First-principles data

| formula | space group | functional | shear modulus of elasticity [GPa] | modulus of elasticity [GPa] |
|---|---|---|---|---|
| delafossite AgInO2 | R-3m | DFT (r2SCAN) | 32 | 88 |
| Bi2 La4 O1 | I4/mmm | r2SCAN+rVV10 | 30 | 78 |
| Ag1 As1 S1 | Pnma | r2SCAN+rVV10 | 10 | 29 |
| Al31 C16 S8 Se8 Y1 | P1 | DFT (r2SCAN) | 64 | 162 |
| Ca1 Se6 Te2 Zr4 | C2/m | DFT (r2SCAN) | 25 | 61 |
| Mg4HfN4 | Cmcm | DFT (r2SCAN) | 68 | 174 |
| As3 Cs1 O8 | C2/c | DFT (r2SCAN) | 30 | 78 |
| Ba3 Na1 Nb1 O6 | R-3c | DFT (r2SCAN) | 43 | 112 |
| Ca47TiSn16O16 | I4/mmm | DFT (r2SCAN) | 51 | 119 |
| As3 Ba3 Ga1 | Cmce | r2SCAN+rVV10 | 21 | 53 |
| Al3 Pd1 | P21/m | DFT (r2SCAN) | 41 | 109 |
| Ba1 Mg2 O8 P2 | I41/acd | r2SCAN+U | 65 | 163 |